Calculated properties

HSE06 gives the Si-vacancy pair (Si_Hf–Vac_O) in monoclinic hafnium oxide (P2_1/c, no. 14) (energetically preferred configuration in each charge state) (remark: its two charges lie on unlike sites or axes; not checked against measurements) a transition level ε(+2/0) measured from the VBM of 4.01 eV, a linear pressure coefficient of ε(+2/0) − E_VBM of 12 meV/GPa and a pressure dependence of the (+2/0) level depth below EC, d(EC − ET)/dP of -12 meV/GPa.